Simulation summary

crystal & symmetry & system & functional & result \\
\hline
Sc3Ti3FeBi2 & P-62m & - & WC & magnetic moment per atom 0.10 μ_B/atom \\
Mo₅Ti₃(010) surface & C2/m, No. 12 & d_slab = 11.2 Å & r2SCAN+D3(BJ)-ATM & workfunction 4.60 eV \\
Cs2RbGaF6 & Fm-3m & neutral Rb vacancy, 40-atom cell & BLYP & total spin magnetic moment of the cell 0.995 μB; maximum local spin moment 0.069 μB \\
Co₃Si₂Ge & P3̄m1, No. 164 & - & WC & magnetic moment per atom 0.27 μ_B/atom \\